Simulation summary

NiCuO₂ (space group C2/m, #12) / HSE03 (remark: doubtful: it relaxed to a cell whose proportions differ from the given one's by over 8%) / largest spin moment on one atom 0.945 μB
InSc₃O (space group Pm-3m, #221) / vdW-DF3-opt2 / density of states within about 0.2 eV of the Fermi level 0.650 states/eV per atom
Al₃AgY₄ (space group I4/mmm, #139) / LDA (VWN) / calculated band gap 0.00 eV
VZrSe₂Te₂ (space group P2/m, #10) / r2SCAN+rVV10 / density of states within about 0.2 eV of the Fermi level 0.333 states/eV per atom / spin polarisation near the Fermi level 51.95 % / largest spin moment on one atom 1.706 μB
Sc₂H₂ClBr₃ (space group P3m1, #156) / rVV10 / hole mass (harmonic mean over directions) 1.753 m_e / shear modulus (Hill average) 18.91 GPa / Young's modulus (Hill average) 48.18 GPa / elastic constant C11 112.7 GPa / elastic constant C12 33.88 GPa
Cs₆OPo₂ (space group P-3m1, #164) / DD-r2SCANH / calculated band gap 3.03 eV
LiMn3S4F2 (space group P-3m1) / DFT (LDA) (remark: doubtful: it includes the strain energy of another functional's geometry) / formation energy -1.18 eV/atom
Rb₃ClI₂ (space group P-3m1, #164) / DFT-PBEsol / elastic Debye temperature 125.3 K
NbSiSb (space group P4/nmm, #129) / DFT-PBEsol / volume 17.9 Å³/atom
W₂Nb (space group C2/m, #12) / DFT (r2SCAN) / density of states within about 0.2 eV of the Fermi level 0.443 states/eV per atom
IrRu₂W (space group Cmcm, #63) / r2SCAN+SOC / volume 14.2 Å³/atom
HfNb (space group P21/m) / PET-OMat-S (machine-learned potential) (remark: without LO-TO splitting) / highest zone-center phonon 174 cm-1